Simulation summary

rhombohedral In6AlSb7 (R3m, No. 160), +1.5% uniaxial strain parallel to [1-100] by r2SCAN → ⟨ε_⊥⟩ -0.388 %
trigonal MnIr3Al2 (P-3m1, No. 164), at 20 GPa by HSE06 → magnetization M 0.72 μB/atom
cubic La3Li3Sb4 (I-43d, No. 220) by PET-OMat-S (machine-learned potential) → lowest zone-center optical phonon frequency (negative if imaginary) 56.91 1/cm
hexagonal NiGe (P6_3/mmc, No. 194) by PBEsol → formation energy -0.34 eV atom⁻¹
monoclinic GaAlN2 (Cm, No. 8), ε_biax = -0.8% in the (001) plane by r2SCAN → lattice parameter a 11.46 Å, unit-cell parameter b 3.120 Å, lattice parameter c 7.495 Å, calculated density 4.797 g/cm^3, mean NN distance 1.897 Å, shortest Al–neighbor distance in the first coordination shell 1.879 Å
orthorhombic Mn6CoPtNi4 (Amm2, No. 38) by PBEsol → calculated density 9.272 g/cm^3, mean NN distance 2.490 Å, lattice parameter a 2.914 Å, unit-cell parameter b 5.739 Å, lattice parameter c 17.53 Å, average distance from the Mn site to its 12 nearest neighbors 2.627 Å
orthorhombic FePtNi4 (Cmmm, No. 65), ε_biax = +4.5% in the (100) plane by OFR2 → computed E_g 0.00 eV
trigonal Sn4Cd2STe5 (P3m1, No. 156) by r2SCAN → D(E) averaged from about 0.4 eV below to about 0.4 eV above E_F 0.137 states/eV per atom
TaPt2Pd (Pmmn), -0.8% biaxial strain in the (001) plane by r2SCAN → lattice parameter a 4.540 Å, unit-cell parameter b 5.516 Å, lattice parameter c 4.903 Å, calculated density 18.33 g/cm^3, mean NN distance 2.755 Å, shortest Ta–neighbor distance in the first coordination shell 2.758 Å
tetragonal KBiNb2O6 (I-42m, No. 121) by LDA → D(E) averaged from about 0.2 eV below to about 0.2 eV above E_F 0.335 states/eV per atom
hexagonal NbC2 (P6/mmm, No. 191) by PBEsol+DMFT → maximum long-time d-shell magnetic moment in the paramagnetic phase 0.084 μ_B, largest instantaneous d-shell moment m_inst 1.634 μ_B, quasiparticle mass enhancement factor m*/m_b 1.048
hexagonal RbBeSb (P6_3/mmc, No. 194) by PBEsol+D3 → formation energy -0.20 eV atom⁻¹
monoclinic Hf2IrAl5 (C2/m, No. 12) by HSE06 → D(E) averaged from about 0.2 eV below to about 0.2 eV above E_F 0.319 states/eV per atom, VRH shear modulus G 64.06 GPa, modulus of elasticity (Hill average) 164.7 GPa, Poisson's ratio (Voigt–Reuss–Hill average) 0.286, longitudinal acoustic velocity (polycrystalline average) 5.051 km/s, transverse elastic wave velocity in the polycrystal 2.766 km/s
monoclinic RuPd2NiSi4 (Pm, No. 6) by PBEsol → volume per atom 13.5 Å³ per atom
cubic CSe2 (Pa-3, No. 205), at 2 GPa by GLLB-SC → hole effective mass (harmonic mean over directions) 0.904 m_e
Pb2SnS3 (Immm), started as Imm2 by HISS → volume per atom 25.9 Å³ per atom
kotulskite (PdTe) by PBEsol+DMFT → maximum long-time d-shell magnetic moment in the paramagnetic phase 0.029 μ_B, largest instantaneous d-shell moment m_inst 0.746 μ_B, quasiparticle mass enhancement factor m*/m_b 1.031
rhombohedral CsCdN3O6 (R3, No. 146) by PBEsol → static k value 6.8
monoclinic Mg2LaNbO6 (C2/m, No. 12) by HSE06 → computed smallest valence-to-conduction band gap at the same k-point 4.622 eV
rhombohedral Ti3Te4 (R-3, No. 148) by HSE06 (remark: doubtful: the cell isn't fully relaxed) → volume per atom 28.2 Å³ per atom
BeHgSnSe4 (I-4) by PET-OMAD-S (machine-learned potential) → volume per atom 25.2 Å³ per atom
orthorhombic CSe (Pnma, No. 62) by r²SCAN+D3(BJ) → volume per atom 27.0 Å³ per atom
orthorhombic CuPtNi2Al2 (Amm2, No. 38), -1.6% uniaxial strain parallel to [001] by r²SCAN+rVV10 → volume per atom 12.3 Å³ per atom
Ti3Se4Te2 (P3m1), at 3 GPa by MS1 → D(E) averaged from about 0.2 eV below to about 0.2 eV above E_F 0.462 states/eV per atom